Simulation summary

| Crystal | Space group | System | Theory | Lowest Γ-point phonon frequency excluding acoustic modes (imaginary reported as negative) [cm⁻¹] |
|---|---|---|---|---|
| MnFe | Cmmm | - | MACE-MPA-0 (machine-learned potential) | 91.72 |
| Hg6ZnS2Se5 | R3m | [0001]–[1-100] shear strain: +2.25% | GGA-PBEsol | 14.14 |
| B2 IrAl | Pm-3m | -0.75% uniaxial strain along [001] | r²SCAN | 295.7 |
| Ca2AlSbO6 | C2/m | - | SevenNet-0+D3(BJ) (machine-learned potential) | 66.99 |
| Ti3TeSe5 | P31m | - | rVV10 | 91.13 |
| ScTiP2 | R-3m | at 20 gigapascals | MACE-MPA-0 (machine-learned potential) | 248.2 |
| GeC2N4 | Pn-3m | - | HSE | -139.9 |
| Sr2Ag3In | Cm | at 2 GPa | PET-MAD-S 1.6 (machine-learned potential) | 62.15 |
| D022 TaAl3 | - | under biaxial strain of +1% in the (001) plane | MACE-MPA-0 (machine-learned potential) | 170.4 |
| γ-GaSe | - | uniaxial [1-100] strain of -2% | r²SCAN+D3(BJ) | 58.83 |
| CoNiAgIr | Pmm2 | [010] axis strained by +1%, remaining dimensions unchanged | SevenNet-l3i5 (machine-learned potential) | 66.08 |
| LuTaO4 | P2/c | - | PET-MAD-S 1.6 (machine-learned potential) | 99.55 |